## interstitial N solute at the asymmetric 52.2° Σ75 (3 -4 0)/(2 -11 10) boundary in fcc Cu, site 30 of 90, sorted from most to least stable with an ML potential, 1.04 solute atoms nm⁻²
RPBE results
remark: not checked against measurements
segregation energy, E_seg = E(segregated) − E(most stable site in bulk Cu): -0.37 eV